We ran scalar-relativistic ωB97M-V on a neutral Zn atom interacting with a neutral Tl atom in vacuum (lowest electronic state found, spin-unrestricted) (remark: unlike r2SCAN's) and found that its 2M_S at R = 1.4 Å is 1.

When an antiparallel bilayer of GaSe-type AlTe on InSe sliding from AbbA BaaB to AbbA CbbC stacking (sites lettered from the bottom, anions in capitals, strained to a common lattice) is calculated with LDA (remark: not checked against measurements), the lattice constant is 3.989 Å, the change in the vacuum-to-vacuum electric potential difference, top minus bottom is 28.2 mV, the switchable 2D polarisation (half the magnitude of the change in vertical dipole per unit area) is 0.125 pC/m, the sliding barrier (out of AbbA CbbC stacking) is 21.29 meV per unit cell, the sliding barrier per area (out of AbbA CbbC stacking) is 1.545 meV/Å² and the sliding barrier (out of AbbA BaaB stacking) is 17.70 meV per unit cell.

We ran transition-state theory on optB88-vdW//r²SCAN+rVV10 on the reaction Ru(dmbd)(CO)3 → C9H9O3Ru* + H* (by C-H scission; Ru(dmbd)(CO)3 = tricarbonyl(2,3-dimethylbutadiene)ruthenium) on a-WO3 surface (4.1 OH nm⁻²) representing the native oxide of tungsten (1.46 nm² cell, gas at 10 Pa) (remark: r2SCAN+rVV10 missed its lab check on sticking probabilities; one patch of a glass that a learned potential made; with estimated vibrations) and found that its base-10 logarithm of the unimolecular rate constant from the adsorbed state in s⁻¹ at 250 °C is -6.7.

We ran PBE0-D3(BJ) on the gas-phase reaction GaCl2(NHiPr) → GaCl2(NH2) + propene (remark: not checked against measurements) and found that its one-step activation enthalpy at 298 K is 292.1 kJ mol⁻¹ and its single-step entropy of the transition state relative to the reactants at 298 K and 1 bar is 6 J/(mol K).

When CHCHCHCH(ads) → CHCHCCH(ads) + H(ads) on hexagonal MoSi2(10-11) (Si termination) is calculated with harmonic transition-state theory on optB88-vdW//rev-vdW-DF2 (remark: the same calculation in rev-vdW-DF2 missed its lab check on barriers), the log₁₀ of the forward rate constant kf (s⁻¹) at 200 °C is 5.3, the log₁₀ of the forward rate constant kf (s⁻¹) at 300 °C is 6.7, the log₁₀ of the forward rate constant kf (s⁻¹) at 400 °C is 7.8 and the log10 of the backward rate constant in site⁻¹ s⁻¹ at 300 °C and unit coverages is 2.9.

When the second transition state in the aqueous cleavage of the Si-N bond of Si(NHSiH3)2(NH2)-NHSiH3 (a cluster model of silicon nitride) by water (helped by H3PO4) (3 further explicit waters, etchant at 1 mol/L, associative path; at this point: 2 H transfers) is calculated with B3LYP-D4/C-PCM, the d(Si–N) for the bond to the leaving group is 1.819 Å and the magnitude of the imaginary vibrational frequency is 908 cm^-1.

When [TeF(OH)3(H2O)] in water (distorted square pyramidal, singlet) is calculated with ωB97M-V/SMD//B3LYP-D4 with no outer waters, the ε_HOMO is -10.385 eV, the E_LUMO (possibly a diffuse state) is 0.528 eV, the ΔG_solv (implicit solvent) is -141.4 kJ mol⁻¹ and the dipole moment is 11.74 D.

We ran r²SCAN ΔSCF on r²SCAN+rVV10 geometries on a surface Hf atom (bonded to 3 O and 3 F, and to N of the adsorbate; 2.2 Å below the adsorbate-free surface's top heavy atom) beside intact adsorbed aniline on surface-fluorinated (-111)-oriented monoclinic HfO2 (fluorine areal density 18.3 nm⁻²) (coverage 0.76 per nm²) (remark: its lab check passed, but had no case like this; the surface is metastable, as it has a lower form; a bond of the surface opens; less sure for a transition metal in a compound) and found that its Hf 4f7/2 BE shift from the substrate line (initial-state part only) is 0.55 eV.

We ran RPBE on epitaxial Au strained to the in-plane lattice of V(100) (remark: the same calculation in r2SCAN+rVV10 missed its lab check on wetting; the slab's magnetism may be an artefact) and found that its differential formation energy per atom of monolayer 1, unstrained bulk metal reference (wetting if negative) is -1.00 eV, its per-atom energy of added monolayer 2 with the unstrained bulk metal as zero is -0.09 eV, its per-atom energy of added monolayer 3 with the unstrained bulk metal as zero is 0.06 eV, its first-monolayer wetting energy per unit area relative to the bulk metal (negative = wetting) is -1.76 J m⁻², its energy released per atom on forming the first monolayer from free gas-phase atoms (positive if exothermic) is 3.46 eV and its energy per atom to bury the first monolayer beneath the top substrate layer is 1.20 eV.

We ran r2SCAN on an O atom (bonded to 1 In and 3 Zn; 2.70 Å from the defect) at an O vacancy holding one H (charge -1; as H on metal; the missing O was bonded to 1 Ga and 3 Zn; nearest metals Ga at 1.7 Å, Zn at 2.0 Å, Zn at 2.5 Å, Zn at 2.6 Å and Zn at 3.3 Å) in amorphous oxide with a metal composition of In:Ga:Zn = 1:1:4 (remark: such values missed their lab check; a learned potential made the glass; it may ionize in a larger cell; metals trap two of the electrons, and in HSE06 such forms are almost never as stable as charge +1; includes a lasting rearrangement of the glass) and found that its oxygen-17 quadrupolar coupling C_Q is 4.30 MHz and its quadrupolar asymmetry parameter ηQ is 0.83.

We ran ωB97M-V/SMD//B3LYP-D4 with 12 explicit outer waters on Cu(CH4N2S)(H2O)5²⁺ (aq) (octahedral, doublet, ligand bound by 1 S; ligand, in any protonation state: thiourea) and found that its combined IAO charge of all outer-sphere H2O molecules is 0.53 e.

When Ti substituting for Si at the asymmetric 82° grain boundary (-1 3 -2)/(-1 0 1) in C54 TiSi2 (lowest arrangement found, 4.97 antisite atoms per nm², with a the shortest axis and c the longest) is calculated with LAK + Landauer transport (remark: the same calculation in r2SCAN missed its lab check on pure metals' clean boundaries; a lower structure may exist; without spin, though a magnetic state lies lower), the specific resistance is 2.27 fΩ m², the R̄ (incident from (-1 3 -2) grain) is 58.8 %, the R̄ (incident from (-1 0 1) grain) is 59.7 % and the ballistic Landauer conductance per unit area is 0.2613 ×10¹⁵ S/m².

When the reaction H* + H* → H2(g) (recombinative desorption) at the two atoms of one dimer (Si-H and Si-H) on otherwise unpassivated Si(001)-(2×1) (2.36 nm² cell) is calculated with transition-state theory on RPBE//r²SCAN+rVV10 (remark: r2SCAN+rVV10 missed its lab check on barriers), the base-10 logarithm of the barrier-crossing rate constant in s⁻¹ at 400 °C is -3.4, the base-10 logarithm of the barrier-crossing rate constant in s⁻¹ at 600 °C is 0.5, the base-10 logarithm of the barrier-crossing rate constant in s⁻¹ at 800 °C is 2.9 and the base-10 logarithm of the barrier-crossing rate constant in s⁻¹ at 1000 °C is 4.6.

We ran HSE06 on r²SCAN+rVV10 geometries on tetragonal (P42/nmc) HfO2 with Y on 6.25% of the cation sites and compensating vacancies on 1.56% of the O sites (clamped to the polar phase's (111) plane at +3% biaxial strain, in its own lowest orientation, one quasi-random Hf30Y2O63 cell) (remark: not checked against measurements; the tetragonal cell is distorted, and is tetragonal only on average) and found that its calculated band gap (counting any defect levels) is 5.89 eV.

When an extra La atom in amorphous Al2SiO5 (charge 0, mean over cells' lowest sites) is calculated with HSE06 on r²SCAN geometries (remark: not checked against measurements; a learned potential made the glass; charge or spin leaves the guest in some cells), the insertion energy relative to an isolated La atom is -4.42 eV.

When (0001)-oriented wurtzite Al0.67Sc0.33N between shorted (110)-oriented platinum electrodes (8 cation planes thick, ordered alloy with zigzag chains of the rarer cation, fcc Pt strained to fit the film, abrupt single-domain model) is calculated with r²SCAN+rVV10 (remark: not checked against measurements; the electrode is strained by up to 6.5%), the out-of-plane polarization change ΔPz from the layered hexagonal phase to the film-center structure at zero field is 104.5 μC/cm2, the dielectric displacement at the film centre is 104.1 μC/cm2 and the out-of-plane strain ε33 at the film's midplane (reference: bulk at the same in-plane lattice) is 0.0 %.

We ran r2SCAN on a nearest-neighbor O_{i}–Si_{N} pair in β-Si3N4 (charge -3, on the N site with 3 Si at 1.73 to 1.74 Å) (remark: such values missed their lab check; the frozen core may make Si's shifts 10 to 20% too large) and found that its initial-state Si 2p BE shift vs. pristine bulk (one atom, 3.8 Å from defect center) is -1.35 eV.

When cleavage of iodine from surface-bound SiI2OH, with SiIOH and I both staying adsorbed, on Mo3Si(110) terminated by silicon is calculated with r²SCAN+rVV10//rev-vdW-DF2 (remark: not checked against measurements), the ΔE of reaction with adsorbates at infinite separation is 0.07 eV.

We ran r2SCAN on the Ti_Al-C_i pair in intermetallic CuAl2 [I4/mcm] (θ phase structure, 96-site supercell, 4.03 Å apart, sharing no host neighbours, C beside 4 Al) and found that its shortest C-Al interatomic distance is 1.94 Å.

We ran PBEsol on randomly placed B atoms on C sites in WC [P-6m2] (2.9 per 100 lattice sites, or 6% of the C sites) and found that its minimum B–B nearest-neighbor distance is 4.07 Å, its shortest B–C distance is 2.82 Å, its shortest B–W distance is 2.20 Å, its minimum C–C nearest-neighbor distance is 2.81 Å, its shortest C–W distance is 2.18 Å and its minimum W–W nearest-neighbor distance is 2.82 Å.

We ran RPBE//rev-vdW-DF2 on CH3CH2CH2C(ads) on NiAl(110) with Al/Ni termination (remark: the same calculation in rev-vdW-DF2 missed its lab check) and found that its formation energy w.r.t. CH4(g) + H2(g) is 4.33 eV.

When an O atom (bonded to 1 Ga and 2 Zn; 2.84 Å from the defect) at an O vacancy (charge +2; the missing O was bonded to 1 In, 1 Ga and 2 Zn; nearest metals Zn at 2.1 Å, Zn at 2.2 Å, In at 2.4 Å, Ga at 2.5 Å and In at 3.0 Å) in amorphous oxide with a metal composition of In:Ga:Zn = 2:1:3 is calculated with r2SCAN (remark: such values missed their lab check; a learned potential made the glass), the oxygen-17 quadrupolar coupling C_Q is -2.91 MHz and the quadrupolar asymmetry parameter ηQ is 0.73.

We ran harmonic transition-state theory on RPBE//rev-vdW-DF2 on the decomposition SiHF3* → SiF3* + H* over Ni-terminated δ-Ni2Si(100), indexed with b < a < c (remark: it probably has a faster way to split) and found that its log₁₀ of the forward rate constant kf (s⁻¹) at 200 °C is 13.0, its log₁₀ of the forward rate constant kf (s⁻¹) at 300 °C is 13.1, its log₁₀ of the forward rate constant kf (s⁻¹) at 400 °C is 13.1, its log10 of the backward rate constant in site⁻¹ s⁻¹ at 300 °C and unit coverages is 11.7 and its log10 of the fraction of gas-phase collisions with the surface that lead to reaction at 300 °C is -0.2.

We ran r²SCAN+rVV10 on lone manganese atom on a free-standing one-layer 1H-WSe2 membrane with a small pore of two neighbouring missing Se columns (remark: not checked against measurements; assumes that the spin changes freely; leaving the opening costs more) and found that its energy barrier for passing through the monolayer from the landing site is 1.31 eV and its trans-sheet penetration energy barrier measured from the deepest adsorption or binding site is 1.37 eV.